DFT results

amorphous gallium zinc oxide with an atomic Ga:Zn ratio of 5:1, Ga atom (neighbours O at 1.83, 1.83, 1.84 and 1.85 Å; nearest metal Ga at 2.79 Å; 3.03 Å from the defect) at interstitial H (charge +1; as a hydroxyl; nearest metals Ga at 2.4 Å, Ga at 2.5 Å, Ga at 2.9 Å, Ga at 3.0 Å and Ga at 3.0 Å) | r2SCAN (remark: not checked against measurements; a learned potential made the glass; without the cell's charged background, about 0.2 eV higher per unit of positive charge; with the core hole its sign may differ) | initial-state Ga 1s binding-energy shift (relative to its element's mean in the defect-free film): 0.18 eV | initial-state Ga 1s binding-energy shift (relative to the same atom without the defect): 0.45 eV
amorphous In-Ga-Zn oxide (In:Ga:Zn = 2:3:1), Ga atom (bonded to 5 O; 3.80 Å from the defect) at an O vacancy (charge +2; the missing O was bonded to 4 In; nearest metals In at 2.2 Å, In at 2.4 Å, In at 2.6 Å, Ga at 2.7 Å and In at 2.8 Å) | r2SCAN (remark: not checked against measurements; a learned potential made the glass; without the cell's charged background, about 0.2 eV higher per unit of positive charge; with the core hole its sign may differ) | initial-state Ga 1s binding-energy shift (relative to its element's mean in the defect-free film): -0.45 eV | initial-state Ga 1s binding-energy shift (relative to the same atom without the defect): 0.17 eV
amorphous gallium zinc oxide with an atomic Ga:Zn ratio of 2:1, Ga atom (bonded to 5 O; 2.39 Å from the defect) at interstitial H (charge -1; as a hydroxyl; nearest metals Ga at 2.4 Å, Ga at 2.4 Å, Ga at 2.7 Å, Zn at 2.8 Å and Ga at 3.1 Å) | r2SCAN (remark: not checked against measurements; a learned potential made the glass; metals trap two of the electrons; includes a lasting rearrangement of the glass; without the cell's charged background, about 0.2 eV higher per unit of positive charge; with the core hole its sign may differ) | initial-state Ga 1s binding-energy shift (relative to its element's mean in the defect-free film): 0.39 eV | initial-state Ga 1s binding-energy shift (relative to the same atom without the defect): 0.07 eV
a-In–Ga–Zn–O with cation ratio In:Ga:Zn = 1:2:1, Ga atom (bonded to 5 O; 3.22 Å from the defect) at an O vacancy with one H 3.5 Å away (charge -1; as H on metal; the missing O was bonded to 1 In and 2 Ga; the metals nearest to the vacant site are In at 1.5 Å, Ga at 1.7 Å, In at 2.6 Å, Ga at 2.9 Å and Ga at 3.2 Å) | r2SCAN (remark: not checked against measurements; a learned potential made the glass; metals trap two of the electrons, and in HSE06 such forms are almost never as stable as charge +1; without the cell's charged background, about 0.2 eV higher per unit of positive charge; with the core hole its sign may differ) | initial-state Ga 1s binding-energy shift (relative to its element's mean in the defect-free film): -0.60 eV | initial-state Ga 1s binding-energy shift (relative to the same atom without the defect): -0.10 eV
amorphous gallium zinc oxide with an atomic Ga:Zn ratio of 1:2, Ga atom (bonded to 4 O; 3.60 Å from the defect) (the higher in shift of 2 such) at an O vacancy holding one H (charge +1; as H on metal; the missing O was bonded to 1 Ga and 3 Zn; nearest metals Ga at 1.8 Å, Zn at 2.3 Å, Zn at 2.4 Å, Zn at 2.5 Å and Zn at 3.6 Å) | r2SCAN (remark: not checked against measurements; a learned potential made the glass; without the cell's charged background, about 0.2 eV higher per unit of positive charge; with the core hole its sign may differ) | initial-state Ga 1s binding-energy shift (relative to its element's mean in the defect-free film): 0.36 eV | initial-state Ga 1s binding-energy shift (relative to the same atom without the defect): -0.15 eV
a-In–Ga–Zn–O with cation ratio In:Ga:Zn = 1:1:2, Ga atom (bonded to 4 O; 3.96 Å from the defect) at an O vacancy (charge +2; the missing O was bonded to 4 Zn; nearest metals Zn at 2.2 Å, Zn at 2.5 Å, Zn at 2.6 Å, Ga at 3.3 Å and Ga at 3.6 Å) | r2SCAN (remark: not checked against measurements; a learned potential made the glass; without the cell's charged background, about 0.2 eV higher per unit of positive charge; with the core hole its sign may differ) | initial-state Ga 1s binding-energy shift (relative to its element's mean in the defect-free film): 0.06 eV | initial-state Ga 1s binding-energy shift (relative to the same atom without the defect): -0.04 eV
a-In–Ga–Zn–O with cation ratio In:Ga:Zn = 1:4:1, Ga atom (bonded to 4 O; 3.96 Å from the defect) at an O vacancy (charge 0; the missing O was bonded to 3 In and 1 Ga; nearest metals Ga at 1.6 Å, In at 1.8 Å, In at 2.6 Å, In at 2.7 Å and Ga at 3.2 Å) | r2SCAN (remark: not checked against measurements; a learned potential made the glass; with the core hole its sign may differ) | initial-state Ga 1s binding-energy shift (relative to its element's mean in the defect-free film): 0.05 eV | initial-state Ga 1s binding-energy shift (relative to the same atom without the defect): -0.09 eV
amorphous Ga2O3, Ga atom (bonded to 4 O; 2.84 Å from the defect) at an O vacancy (charge +2; the missing O was bonded to 3 Ga; nearest metals Ga at 2.4 Å, Ga at 2.7 Å, Ga at 2.8 Å, Ga at 3.0 Å and Ga at 3.0 Å) | r2SCAN (remark: not checked against measurements; a learned potential made the glass; without the cell's charged background, about 0.2 eV higher per unit of positive charge; with the core hole its sign may differ) | initial-state Ga 1s binding-energy shift (relative to its element's mean in the defect-free film): -0.01 eV | initial-state Ga 1s binding-energy shift (relative to the same atom without the defect): 0.26 eV
a-In–Ga–Zn–O with cation ratio In:Ga:Zn = 1:1:4, Ga atom (with a share of the trapped electrons; neighbours O at 1.89, 1.92 and 1.92 Å; nearest metal Zn at 2.57 Å; 1.57 Å from the defect) at an O vacancy (charge 0; the missing O was bonded to 1 In, 1 Ga and 2 Zn; nearest metals Ga at 1.6 Å, Zn at 1.7 Å, In at 2.1 Å, Zn at 2.6 Å and Ga at 3.3 Å) | r2SCAN (remark: not checked against measurements; a learned potential made the glass; with the core hole its sign may differ) | initial-state Ga 1s binding-energy shift (relative to its element's mean in the defect-free film): 0.32 eV | initial-state Ga 1s binding-energy shift (relative to the same atom without the defect): 0.22 eV
amorphous indium gallium oxide with an atomic In:Ga ratio of 1:5, Ga atom (bonded to 5 O; 3.89 Å from the defect) at interstitial H (charge -1; as H on metal; nearest metals In at 1.8 Å, In at 2.0 Å, Ga at 2.8 Å, Ga at 2.8 Å and In at 3.2 Å) | r2SCAN (remark: not checked against measurements; a learned potential made the glass; usually not the lowest form at this charge; includes a lasting rearrangement of the glass; without the cell's charged background, about 0.2 eV higher per unit of positive charge; with the core hole its sign may differ) | initial-state Ga 1s binding-energy shift (relative to its element's mean in the defect-free film): -0.39 eV | initial-state Ga 1s binding-energy shift (relative to the same atom without the defect): -0.20 eV
amorphous In-Ga-Zn oxide (In:Ga:Zn = 3:2:1), Ga atom (bonded to 4 O; 3.98 Å from the defect) at an O vacancy holding one H (charge +1; as H on metal; the missing O was bonded to 3 In; nearest metals In at 2.0 Å, In at 2.5 Å, In at 3.2 Å, In at 3.3 Å and Ga at 3.5 Å) | r2SCAN (remark: not checked against measurements; a learned potential made the glass; without the cell's charged background, about 0.2 eV higher per unit of positive charge; with the core hole its sign may differ) | initial-state Ga 1s binding-energy shift (relative to its element's mean in the defect-free film): 0.18 eV | initial-state Ga 1s binding-energy shift (relative to the same atom without the defect): 0.00 eV
amorphous In-Ga oxide (In:Ga = 2:1), Ga atom (bonded to 5 O; 3.31 Å from the defect) at interstitial H (charge -1; as a hydroxyl; nearest metals In at 2.6 Å, In at 2.6 Å, In at 2.6 Å, Ga at 2.8 Å and In at 2.9 Å) | r2SCAN (remark: not checked against measurements; a learned potential made the glass; it may ionize in a larger cell; metals trap two of the electrons, and in HSE06 such forms are almost never as stable as charge +1; without the cell's charged background, about 0.2 eV higher per unit of positive charge; with the core hole its sign may differ) | initial-state Ga 1s binding-energy shift (relative to its element's mean in the defect-free film): -0.41 eV | initial-state Ga 1s binding-energy shift (relative to the same atom without the defect): -0.07 eV
amorphous gallium zinc oxide with an atomic Ga:Zn ratio of 1:5, Ga atom (bonded to 4 O; 3.90 Å from the defect) at interstitial H (charge -1; as a hydroxyl; nearest metals Zn at 2.4 Å, Zn at 2.6 Å, Zn at 2.7 Å, Zn at 2.7 Å and Zn at 2.7 Å) | r2SCAN (remark: not checked against measurements; a learned potential made the glass; metals trap two of the electrons, and in HSE06 such forms are almost never as stable as charge +1; includes a lasting rearrangement of the glass; without the cell's charged background, about 0.2 eV higher per unit of positive charge; with the core hole its sign may differ) | initial-state Ga 1s binding-energy shift (relative to its element's mean in the defect-free film): -0.08 eV | initial-state Ga 1s binding-energy shift (relative to the same atom without the defect): -0.17 eV
amorphous gallium zinc oxide with an atomic Ga:Zn ratio of 1:1, Ga atom (bonded to 5 O; to 4 O without the defect; 3.96 Å from the defect) at an O vacancy (charge 0; the missing O was bonded to 2 Ga and 1 Zn; nearest metals Ga at 1.5 Å, Ga at 1.7 Å, Zn at 2.5 Å, Ga at 3.5 Å and Ga at 3.8 Å) | r2SCAN (remark: not checked against measurements; a learned potential made the glass; with the core hole its sign may differ) | initial-state Ga 1s binding-energy shift (relative to its element's mean in the defect-free film): 0.11 eV | initial-state Ga 1s binding-energy shift (relative to the same atom without the defect): 0.06 eV
a-In–Ga–Zn–O with cation ratio In:Ga:Zn = 2:1:3, Ga atom (bonded to 4 O; 3.06 Å from the defect) at an O vacancy holding one H (charge -1; as H on metal; the missing O was bonded to 2 In, 1 Ga and 1 Zn; nearest metals In at 1.8 Å, In at 2.2 Å, Ga at 2.4 Å, Zn at 2.8 Å and Zn at 3.4 Å) | r2SCAN (remark: not checked against measurements; a learned potential made the glass; it may ionize in a larger cell; metals trap two of the electrons, and in HSE06 such forms are almost never as stable as charge +1; includes a lasting rearrangement of the glass; without the cell's charged background, about 0.2 eV higher per unit of positive charge; with the core hole its sign may differ) | initial-state Ga 1s binding-energy shift (relative to its element's mean in the defect-free film): -0.25 eV | initial-state Ga 1s binding-energy shift (relative to the same atom without the defect): -0.12 eV
amorphous indium gallium oxide with an atomic In:Ga ratio of 1:2, Ga atom (bonded to 5 O; 3.73 Å from the defect) at interstitial H (charge +1; as a hydroxyl; nearest metals Ga at 2.4 Å, In at 2.6 Å, In at 2.7 Å, In at 2.9 Å and Ga at 3.1 Å) | r2SCAN (remark: not checked against measurements; a learned potential made the glass; without the cell's charged background, about 0.2 eV higher per unit of positive charge; with the core hole its sign may differ) | initial-state Ga 1s binding-energy shift (relative to its element's mean in the defect-free film): 0.14 eV | initial-state Ga 1s binding-energy shift (relative to the same atom without the defect): 0.08 eV
non-crystalline InGaZnO₄ formed by cooling at 3 kelvin per picosecond, Ga atom (bonded to 4 O; 2.74 Å from the defect) at an O vacancy (charge +2; the missing O was bonded to 3 Ga; nearest metals Ga at 1.6 Å, Ga at 2.1 Å, Ga at 2.7 Å, Ga at 2.7 Å and In at 3.2 Å) | r2SCAN (remark: not checked against measurements; a learned potential made the glass; includes a lasting rearrangement of the glass; without the cell's charged background, about 0.2 eV higher per unit of positive charge; with the core hole its sign may differ) | initial-state Ga 1s binding-energy shift (relative to its element's mean in the defect-free film): 0.12 eV | initial-state Ga 1s binding-energy shift (relative to the same atom without the defect): 0.06 eV